Computed values

triclinic BiMg₄Al₅Te₁₀ in P1, No. 1, Br incorporated on the Te sublattice (Br(Te)) by the study of a defect in HSE06 (with r2SCAN+rVV10's lattice and size correction) -> ionisation energy of the Br donor (E_CBM − E_D) from HSE06 0.80 eV, HSE06 defect acceptor level above the VBM 1.75 eV, HSE06 depth of the defect's deepest level from the nearer band edge 0.80 eV
hexagonal WS₂ in P6₃/mmc, No. 194, Br incorporated on the S sublattice (Br(S)) by the study of a defect in HSE06 (in r2SCAN+rVV10's lattice) -> ionisation energy of the Br donor (E_CBM − E_D) from HSE06 0.46 eV, HSE06 depth of the defect's deepest level from the nearer band edge 0.46 eV